Calculated properties

- magnesium chlorite in C2/c: r²SCAN+rVV10 lowest optical phonon frequency at Γ 69 cm-1, highest phonon frequency at Γ with the non-analytical term correction 1005 cm-1
- Er3CuSiS7 in P63: r²SCAN+rVV10 lowest optical phonon frequency at Γ 48 cm-1, highest phonon frequency at Γ with the non-analytical term correction 579 cm-1, mean polar phonon frequency 131 cm-1
- RbSn2Br5 in I4/mcm: r²SCAN+rVV10 lowest optical phonon frequency at Γ -11 cm-1, highest phonon frequency at Γ with the non-analytical term correction 188 cm-1
- ZnInSbTe in R3m: r²SCAN+rVV10 lowest optical phonon frequency at Γ 36 cm-1, highest vibrational frequency 206 cm-1
- Rb2PdBr4 in P4/mmm: r²SCAN+rVV10 lowest optical phonon frequency at Γ 60 cm-1, highest phonon frequency at Γ with the non-analytical term correction 250 cm-1
- NaPbLaCl6 in P3: r²SCAN+rVV10 lowest optical phonon frequency at Γ 38 cm-1, highest phonon frequency at Γ with the non-analytical term correction 243 cm-1, mean polar phonon frequency 65 cm-1
- LaBiO2Te in Cmcm: r²SCAN+rVV10 lowest optical phonon frequency at Γ 65 cm-1, highest phonon frequency at Γ with the non-analytical term correction 504 cm-1, mean polar phonon frequency 90 cm-1
- AlTaO4 in P3121: r²SCAN+rVV10 lowest optical phonon frequency at Γ 21 cm-1, highest phonon frequency at Γ with the non-analytical term correction 1029 cm-1
- Sc3BeC4 in Immm: PBEsol lowest optical phonon frequency at Γ 217 cm-1, ω_max(Γ) without LO-TO splitting 1151 cm-1, r.m.s. frequency √⟨ω²⟩ of the vibrational modes 494 cm-1
- RhIrI4Cl2 in C2: r²SCAN+rVV10 lowest optical phonon frequency at Γ 58 cm-1, highest phonon frequency at Γ with the non-analytical term correction 288 cm-1
- Li10MgSn6F36 in P312: r²SCAN+rVV10 lowest optical phonon frequency at Γ 27 cm-1, highest phonon frequency at Γ with the non-analytical term correction 630 cm-1
- KAuPo2 in P4/mbm: r²SCAN+rVV10 lowest optical phonon frequency at Γ 18 cm-1, highest phonon frequency at Γ with the non-analytical term correction 158 cm-1
- LiYCl2 in P63/mmc: r²SCAN+rVV10 lowest optical phonon frequency at Γ 55 cm-1, highest phonon frequency at Γ with the non-analytical term correction 389 cm-1
- RbIBr2 in Pnma: r²SCAN+rVV10 lowest optical phonon frequency at Γ 33 cm-1, highest phonon frequency at Γ with the non-analytical term correction 205 cm-1
- Tl4(IO3)I3 in Cm: r²SCAN+rVV10 lowest optical phonon frequency at Γ -13 cm-1, highest phonon frequency at Γ with the non-analytical term correction 770 cm-1
- Pb3Te2I2 in C2/m: r²SCAN+rVV10 lowest optical phonon frequency at Γ 40 cm-1, highest phonon frequency at Γ with the non-analytical term correction 126 cm-1, mean polar phonon frequency 47 cm-1